VAu2 (space group Cmcm), +3.6% biaxial strain in the (010) plane; PBEsol+DMFT; highest long-lived on-site d-electron moment in the paramagnetic (PM) phase: 2.544 μB; largest instantaneous d-shell magnetic moment: 2.930 μB
orthorhombic Rh₃Zn (space group Imm2); PBEsol; E_f: -0.2 eV per atom
monoclinic ordered KPt₂Se₀.₅S₂.₅ (space group Cm); PET-OMat-S (machine-learned potential); bulk modulus K: 32 GPa
tetragonal IrPt₄Al₅ (space group P4/mmm); r2SCAN; volume: 14 Å³ per atom
Cr3Ir (space group Pm-3m); LDA; D(E) averaged from about 0.2 eV below to about 0.2 eV above E_F: 1.242 states/eV per atom; Fermi velocity averaged over the Fermi surface: 4.225 10⁵ m/s; Voigt–Reuss–Hill shear modulus: 129.9 GPa; Hill Young's modulus E_H: 345.3 GPa; elastic modulus C11: 446.0 GPa; elastic modulus C12: 281.8 GPa
Rb2CaF2I2 (space group I4/mmm); PBEsol; Debye temperature (elastic): 190.8 K
tetragonal MgTi₄Co₅ (space group P4/mmm); r2SCAN (remark: doubtful); volume: 13 Å³ per atom
Ga2Al4P5As (space group Cm), +2% biaxial strain in the (001) plane; PBEsol; calculated minimum direct band gap: 1.595 eV